DFT results

Compound, System, Functional, Remark, Energy relative to the bulk rutile (P42/mnm) phase and free H2O at 0 K [meV per cation], Energy of the crystal that it was cut from relative to the bulk rutile (P42/mnm) phase [meV per cation]
unsupported 6-cation-layer slab model of the brookite TiO2 (100) surface, "indexed on a 9.2 × 5.4 × 5.1 Å cell, with 1 H2O taken up on each face per 28 Å² cell", LDA on r²SCAN+rVV10 geometries, not checked against measurements; these methods wrongly put other TiO2 phases below rutile, 36.7, -31.7